First-principles data

[DFT (LDA)] cubic CsK2Sb, -1% biaxial strain in the (001) plane: computed Eg (direct) = 0.810 eV; vs lab value: CsK2Sb (cubic, Fm-3m): band gap = 1.0 eV (p-type photocathode)
[DFT-r2SCAN] tetragonal Ga2AlP2N in I-4m2: computed Eg (direct) = 1.059 eV
[DFT-HSE06] hexagonal InGaAlAs3 in P6_3mc: computed Eg (direct) = 0.939 eV
[r2SCAN+rVV10] tetragonal LaHgPO in P4/nmm: computed Eg (direct) = 0.485 eV
[DFT-HSE06] rhombohedral K2TlAsF6 in R3: computed Eg (direct) = 5.745 eV
[DFT-HSE06] K4HClBr2 in P2/m, +1.5% biaxial strain in the (001) plane: computed Eg (direct) = 4.973 eV
[DFT-HSE06] rhombohedral ordered Mg0.8Zn0.2O in R-3m, -0.8% biaxial strain in the (0001) plane: computed Eg (direct) = 5.383 eV
[DD-RSH-CAM] LiNbO3-type ZnTiO3 in R3c: computed Eg (direct) = 5.922 eV; vs lab value: ZnTiO3 (R-3): band gap = 3.1 eV
[DFT-HSE06] tetragonal Pb6MgSe7 in I4/mmm, on the lattice of Pb6CdSe7: computed Eg (direct) = 1.085 eV
[ωB97X] monoclinic Li2TeIBr5 in Cm, -1% uniaxial strain along [100]: computed Eg (direct) = 6.737 eV
[DFT-PBEsol] orthorhombic KIO3 in Pmn2_1: computed Eg (direct) = 2.002 eV; vs lab value: KIO3 (P1): optical gap = 4.02 eV (single crystal, 298 K, optical absorption edge)
[PBE0] Li2TlI3 in P-4m2: computed Eg (direct) = 4.527 eV